Formula  System  Theory  Remark  Result
attack of the F⁻ ion on Si(SiH3)3–Br (a cluster mimicking halogen-etched silicon) with Si–Br bond cleavage under aqueous conditions  with 3 extra explicit water molecules and 1 M etchant, via an associative route  PBE0-D3(BJ)/SMD//B3LYP-D4  this method missed its lab check  complexation free energy at 25 °C (reactant complex minus separated reactants) 54.2 kJ/mol; free energy of the adduct intermediate relative to the isolated reactants at 25 °C -23.7 kJ/mol; Gibbs free energy of the product complex relative to the separated reactants at 25 °C -30.8 kJ/mol
bare CoSi2(111), ending in a Si-Co-Si trilayer  etch step HBr(g) → Br (on 1 Co and 1 Si) + H (on 1 Co and 1 Si) (HBr breaking its H-Br bond), 1.10 nm² cell  RPBE//r2SCAN+rVV10  not checked against measurements  intrinsic barrier from the adsorbed state 0.28 eV; transition state energy with respect to the separated reactants 0.30 eV; energy barrier for the back reaction 1.45 eV
gas-phase dissociative ionization e⁻ + GaMe2(GeH3) → GaMe2⁺ + GeH3 + 2 e⁻  -  CCSD(T)//ωB97X-D3(BJ)  not checked against measurements  thermochemical onset at 0 K 8.89 eV
the gas-phase dissociation C2F2 → CF + CF  parent molecule: difluoroacetylene  r2SCAN-D4//ωB97X-D3(BJ)  not checked against measurements  bond dissociation energy (BDE) at 0 K 4.89 eV